DFT results

[DFT-r2SCAN] strontium tin nitride (Sr4Sn2N) [I41/amd]: worst-axis resistivity scaling figure of merit ρ0 × λ = 119 ×10⁻¹⁶ Ω m², transport spin polarization Pt = 17 %
[DFT-r2SCAN] Pd-Au-Al compound Pd2AuAl2 [P4/mbm]: G = 48.3 GPa, modulus of elasticity = 131 GPa, Poisson's ratio σ = 0.36, density ρ = 10.2 g cm⁻³, bulk modulus −V(∂P/∂V) = 154 GPa, A^U = 0.11
[DFT-r2SCAN] ZnHf(SO4)3 [R3c]: calculated min. direct gap (incl. SOC) = 5.32 eV
[DFT-r2SCAN] ScGaSn [Cmcm]: electron occupation of the 5s subshell per tin atom = 1.4, centroid of the occupied Sn 5s PDOS (EF = 0) = -7.34 eV, electron occupation of the 5p subshell per tin atom = 2.8, centroid of the occupied Sn 5p PDOS (EF = 0) = -2.86 eV
[r²SCAN+rVV10] KZnSbTe3 [P21/m]: ⟨V_Bader⟩(K) = 22.5 Å³, ⟨V_Bader⟩(Zn) = 16.3 Å³, ⟨V_Bader⟩(Sb) = 24.8 Å³, ⟨V_Bader⟩(Te) = 44.7 Å³
[DFT-r2SCAN] scandium cobalt selenide (Sc6CoSe2) [P-62m]: G = 45.0 GPa, modulus of elasticity = 113 GPa, Poisson's ratio σ = 0.26, density ρ = 4.58 g cm⁻³, bulk modulus −V(∂P/∂V) = 78.2 GPa, A^U = 0.37
[r²SCAN shifted to the HSE06 gap] lanthanum rhenium oxide (La6ReO12) [R-3]: n∞ = 2.09, clamped-ion dielectric permittivity ε(∞) = 4.36, real refractive index (589 nm) = 2.12, static electronic birefringence = 0.050, birefringence at 589 nm = 0.043, direct absorption onset at α = 1 μm⁻¹ = 1.68 eV
[DFT-r2SCAN] Sr-La-Rh compound SrLa2Rh2 [C2/m]: 450 nm reflectance = 47 %, 550 nm reflectance = 44 %, 633 nm reflectance = 47 %, 650 nm reflectance = 47 %
[DFT-r2SCAN] NbPd4Au3 [I4/mmm]: N_4d(EF) of Nb in states/(eV·Nb atom) = 1.02, N_4d(EF) of Pd in states/(eV·Pd atom) = 0.25, N_5d(EF) of Au in states/(eV·Au atom) = 0.15
[DFT-r2SCAN] Mn-Ru-Rh-Sn compound MnRuRhSn [F-43m]: calculated band-gap energy = 0.00 eV
[DFT-r2SCAN] Sc6GaBi2 [P-62m]: bare intraband plasma frequency ħω_p = 1.54 eV, lowest principal unscreened plasma frequency = 1.21 eV, first (lowest) plasmon energy = 14.02 eV, solar absorptance αs (opaque) = 54 %, VLT (10 nm film) = 34 %, spectral extent of optical hyperbolicity = 0.00 eV
[DFT-r2SCAN] lithium plutonium niobium nitride (LiPuNb2N4) [P2/m]: electronic density of states N(EF) with SO coupling = 0.41 per eV per atom
[DFT-r2SCAN] Ba-Zn-Sn compound BaZn3Sn3 [R-3m]: mean atomic volume = 26.2 Å³ per atom
[r²SCAN+U] chromic fluoride [R-3c]: ⟨q_Bader⟩(Cr) = 2.11 e, ⟨q_Bader⟩(F) = -0.70 e
[DFT-r2SCAN] NiGa [P6/mmm]: ΔHf = -0.40 eV per atom [experiment: NiGa (B2, Pm-3m): formation enthalpy = -91 kJ/mol]
[r²SCAN shifted to the HSE06 gap] NdTaO4 [P21/c] (remark: 4f levels left out): direct absorption onset at α = 1 μm⁻¹ = 5.35 eV, calculated absorption onset energy minus bandgap = 0.14 eV, direct absorption onset at α = 10 μm⁻¹ = 5.62 eV, 589 nm absorption coefficient due to k-conserving transitions = 0.00 per μm, ideal solar cell efficiency for a 0.5 μm thick absorber with direct absorption only = 0.0 %